First-principles data

* LaAuGa (I41md, tetragonal): r²SCAN density 9.11 g/cm³, states at Fermi level 0.859 per eV per atom